Computed values

hexagonal SiSn (P6_3mc)
functional: PET-MAD-S 1.6 (machine-learned potential)
total energy with respect to the P-3m1 structure: -23.49 meV per atom